Simulation summary

| compound | symmetry | system | method | remark | result |
|---|---|---|---|---|---|
| Sn₂SiGe₃ | #36 | - | GFN1-xTB (tight binding) | - | bulk modulus B_0 71 GPa |
| O3-NaScO₂ | - | neutral missing Sc atom (V_Sc), 28-atom cell, from the pure elements | MACE-MPA-0+D3(BJ) (machine-learned potential) | - | energy of formation 13.4 eV |
| TiTaC | #156 | (11-20) slab, 7.6 Å film | r2SCAN | - | average DOS within approximately ±0.2 eV of the Fermi level 0.658 states/eV per atom |
| WSeTe | #186 | 2D form, 3 layers | HSEsol | doubtful | ionization potential 3.8 eV |